DFT results

| formula | space group | case | method | remark | maximum zone-center phonon frequency (no LO-TO splitting) [cm⁻¹] |
|---|---|---|---|---|---|
| Cd1 Ge2 N4 Sn1 | Cm, monoclinic | - | PET-MAD-S 1.6 (machine-learned potential) | without LO-TO splitting | 842 |
| As1 Bi1 Se1 Te2 | R3m, rhombohedral | - | PBE+D3(BJ) | without LO-TO splitting | 191 |
| Fe3AlC | Pm-3m | on the lattice of Ti3AlC | PBEsol | without LO-TO splitting | 398 |
| Li2 Nb1 O6 V1 | R3̄, rhombohedral | - | MACE-MPA-0+D3(BJ) (machine-learned potential) | without LO-TO splitting | 843 |